DFT results

crystal & space group & case & theory & interatomic distance of the most elongated Ga-N neighbor pair at 0% applied shear strain [Å] & interatomic distance of the most elongated Ga-N neighbor pair at 1.4% applied shear strain [Å] & interatomic distance of the most elongated Ga-N neighbor pair at 3.5% applied shear strain [Å] & interatomic distance of the most elongated Ga-N neighbor pair at 7% applied shear strain [Å] & interatomic distance of the most elongated Ga-N neighbor pair at 10.5% applied shear strain [Å] & interatomic distance of the most elongated Ga-N neighbor pair at 14% applied shear strain [Å] \\
\hline
GaN (gallium(III) nitride) & P6$_{3}$mc, #186 & ordered alloy formed by replacing 1 out of every 4 Ga atoms with In, wurtzite, charge-neutral Ga$_{3}$InN$_{4}$ cell, space group P3m1, In occupying entire (0001) planes, (10$\bar{1}$0)[$\bar{1}$2$\bar{1}$0] shear with all other stress components relaxed & DFT (r2SCAN) & 1.987 & 1.991 & 1.997 & 2.008 & 2.020 & 2.031 \\